{"formula": "hexagonal ruthenium", "sg": "P6_3/mmc, hexagonal", "case": "Al–Al solute pair (both atoms on Ru lattice sites), separated by 2.74 Å, their lattice sites by 2.65 Å, 4 host atoms adjacent to both, 96-site supercell", "xc": "PBEsol on rescaled r2SCAN geometries", "remark": "the same calculation in r2SCAN missed its lab check on indium's pairs in Cu and Ag; the interaction reaches far, so further shells and periodic images may matter", "pair binding energy (positive when binding is favorable) [eV]": 0.090}
{"formula": "SiHF* dissociation to SiH* + F* on the CoSi(100) surface exposing both Co and Si", "xc": "r2SCAN+rVV10//rev-vdW-DF2", "remark": "the same calculation in rev-vdW-DF2 missed its lab check; the slab's lower magnetic state isn't used", "activation energy from the adsorbed reactant [eV]": 0.75}
{"formula": "OH adsorbed on Si(100)-(2×1), with one OH and one H on each dimer, and every OH on the same side of the row", "case": "associative (non-dissociative) adsorption at 0.85 nm⁻²", "xc": "RPBE-D3//r2SCAN+rVV10", "remark": "not checked against measurements; at best metastable, as a reacted form is lower in r2SCAN+rVV10; a bond of the surface opens", "adsorption energy E_ads (negative = exothermic) [eV]": -2.54}
{"formula": "bare Al(111) surface", "case": "reaction MoF6 → MoF5* + F* (dissociative adsorption), in-plane supercell area 1.10 nm²", "xc": "r2SCAN+rVV10", "remark": "not checked against measurements", "precursor-state adsorption energy before reaction (negative = bound) [eV]": -3.64, "ΔE_rxn from the separated reactants to the product [eV]": -3.54, "E_rxn at the most stable site found (product vs. separated reactants) [eV]": -4.24}